Calculated properties

## güggenite (Cu2MgO3), (010)-oriented surface, 14.0 Å thick film
LDA+U results
mean density of states in a window of roughly ±0.2 eV centred on E_F: 0.472 states/eV per atom

## CN2Nb2Zr (P-3m1), (10-10)-oriented surface, 5.5 Å thick film
TM results
mean density of states in a window of roughly ±0.2 eV centred on E_F: 0.534 states/eV per atom

## Hf12NiPd11Ga12 (P3)
TM results
mean density of states in a window of roughly ±0.4 eV centred on E_F: 0.431 states/eV per atom

## BY (Cmcm), neutral vacant yttrium site (Va_Y), supercell of 36 atoms
LDA results
mean density of states in a window of roughly ±0.4 eV centred on E_F: 0.664 states/eV per atom

## Al3As3GaSb (Amm2), cadmium dopant on an aluminum site (Cd_Al) (next to 2 As and 2 Sb), substituted fraction x = 1/12
BEEF-vdW results
remark: doubtful: it includes the strain energy of another functional's geometry
substitutional energy: 1.16 eV

## Co3Ru7 (P-6m2)
HSE06 results
remark: doubtful
formation energy from the elements: 0.11 eV/atom

## RuCo4Al5, (101) film, about 11 Å thick ({510} on the underlying cubic axes)
BEEF-vdW results
net spin moment: 0.18 Bohr magnetons per atom

## LuPt2Si2 (P4/nmm), neutral vacant platinum site (Va_Pt) (5-fold site), 30-atom host supercell, chemical potentials taken from the elemental phases
GAM results
remark: doubtful: it includes the strain energy of another functional's geometry
defect formation energy: 2.01 eV